With r2SCAN, we obtain for Mo substituting for Bi (next to 4 Se and 2 Te) in Bi3TeSe3 in P21/m (1 in 12) a near-Fermi-level density of states (DOS, window half-width ≈ 0.4 eV) of 0.314 states/eV per atom, a DOS spin polarization near EF of 4.78 %, a net μ_spin per cell of 4.143 μB and a largest atomic spin magnetic moment of 2.510 μB.
With MS-PBEl, we obtain for a sheet of NbMoSe3Te in Pmn21 (2 layers) (remark: doubtful) a work function Φ of 5.44 eV.
Calculations on a vanadium-for-Ti substitution (5-fold site) in Ti3SiO8 in Cm (1 in 9) with r2SCAN (remark: doubtful: the result may have an error that comes from the set-up or the analysis) yield a largest atomic spin magnetic moment of 0.749 μB.
With r2SCAN, we obtain for the (001) surface of IrAg2Zn8 in Immm (11.3 Å film) (remark: doubtful) a near-Fermi-level density of states (DOS, window half-width ≈ 0.2 eV) of 0.316 states/eV per atom.
With r2SCAN+D3(BJ)-ATM+SOC, we obtain for the (110) face of BiAsSe in Pnma (7.0 Å film) (remark: doubtful: it includes the strain energy of another functional's geometry) a specific surface energy of 0.48 J/m^2.
With HSE06, we obtain for Bi substituting for Si in BaSi2 in P4332 (1 in 32) (remark: doubtful) a theoretical electronic gap between occupied and empty levels of 0.073 eV.
Calculations on an As_Si center in WTi2C2Si in P63/mmc (1 in 8) with r2SCAN yield a near-Fermi-level density of states (DOS, window half-width ≈ 0.4 eV) of 0.436 states/eV per atom.
Calculations on CrSi2-type NbGe2 with HSE06 yield a near-Fermi-level density of states (DOS, window half-width ≈ 0.4 eV) of 0.291 states/eV per atom.
With MACE-MPA-0 (machine-learned potential), we obtain for a Vac_O[0] center (next to 3 Mg and 1 Zn) in ordered Mg0.5Zn0.5O in P63mc (32-atom cell, from the pure elements) an energy of formation of 5.96 eV.
Calculations on ordered Hf0.5Zr1.5Au in P4mm with HSE06 (remark: doubtful: it includes the strain energy of another functional's geometry) yield a formation enthalpy of -0.45 eV/atom.
Calculations on the (11-20) surface of Ru2Ir2CuAl3 in R-3m (4.2 Å film) with HSE06 yield a theoretical energy gap of 0.00 eV.
Calculations on Ti5Mn4Co in P4/mmm with SevenNet-l3i5 (machine-learned potential) yield a V/N of 13.1 A^3/atom.
With GW (G0W0@r2SCAN), we obtain for the (11-20) face of Ca2NH in R-3m (7.1 Å film) a theoretical minimum direct band gap of 2.483 eV.
Calculations on the (110) surface of Sr4GaBi in C2/c (15.1 Å film) with HSE06 (remark: doubtful: a label or description may not fit the structure that was computed) yield a near-Fermi-level density of states (DOS, window half-width ≈ 0.2 eV) of 0.390 states/eV per atom.
With r2SCAN+SOC, we obtain for a Lu_Ag center in fcc Ag (1 in 27) a near-Fermi-level density of states (DOS, window half-width ≈ 0.4 eV) of 0.304 states/eV per atom.
With r2SCAN, we obtain for Ga4Al4As6BiSb in Pm a V/N of 24.8 A^3/atom.
With LDA (VWN), we obtain for a W_Zr center in ZrS in P4/nmm (25% W) (remark: doubtful: the average over energy may be far from the value at the Fermi level itself, and can even change the other way) a near-Fermi-level density of states (DOS, window half-width ≈ 0.4 eV) of 0.677 states/eV per atom.
With PBEsol, we obtain for a Hg_In center (site 2 of 2) in NaScIn2Cl6 in R3 (1 in 8) a substitutional energy of 1.59 eV.
With HSEsol, we obtain for the (11-20) face of GdTlSe2 in R-3m (8.3 Å film) an ionization energy of 4.84 eV.
Calculations on a Ga_Zn center (site 3 of 4) in ordered Cd0.5Zn0.5S0.875Se0.125 in P3m1 (1 in 12) with HSE06 yield a theoretical largest gap near EF of 1.525 eV and a theoretical electronic gap between occupied and empty levels of 0.000 eV.
Calculations on davemaoite (CaSiO3) in Pm-3m with GW (G0W0@HSE06) yield a theoretical largest gap near EF of 7.021 eV and a theoretical electronic gap between occupied and empty levels of 7.021 eV.
With r2SCAN+SOC, we obtain for ZrGa2-type TiAl2 a near-Fermi-level density of states (DOS, window half-width ≈ 0.4 eV) of 0.447 states/eV per atom.
Calculations on V2MoPd in P4/nmm with PBEsol yield a theoretical energy gap of 0.00 eV.
With HSE12, we obtain for a Vac_Ta[0] center in YTaGe in I4/mmm (30-atom cell) a near-Fermi-level density of states (DOS, window half-width ≈ 0.4 eV) of 0.604 states/eV per atom.
With AM05, we obtain for ordered Mg0.5Zn0.5Te in Pmn21 a V/N of 30.9 A^3/atom.
Calculations on ordered In0.8Ga0.2As0.4Sb0.6 in I-4m2 with PET-MAD-S 1.6 (machine-learned potential) yield a softest optical mode frequency at q = 0 (negative if unstable) of 37.32 cm-1.
With r2SCAN, we obtain for a Zn_Cu center in NbIrCu4 in F-43m (1 in 16) a cell length a of 6.729 Å, an average bond length at the dopant site (6 nearest neighbors) of 2.384 Å and a ΔV_atom/V_atom of 0.527 %.
Calculations on Ca3PbMo2O10 in Pmm2 with r2SCAN+rVV10 yield a V/N of 16.7 A^3/atom.
Calculations on the (010) face of ZrNb2C3 in Immm (4.5 Å film) with HSE06 yield a work function Φ of 3.09 eV.
Calculations on the (11-20) surface of BeZnTe2 in P3m1 (4.1 Å film) with HLE17 yield an ionization energy of 7.05 eV.
With HSE06, we obtain for an Y_Au center in fcc Au (1 in 27) (remark: doubtful) a substitutional energy of -2.34 eV.
Calculations on a Va_S[0] center (next to 1 Hf and 2 V) in Hf2VSnS8 in P2/m (36-atom cell) with optPBE-vdW (remark: doubtful: the moment doesn't fit the electron count, so bands are partly filled on this k-mesh) yield a net μ_spin per cell of 1.961 μB and a largest atomic spin magnetic moment of 1.469 μB.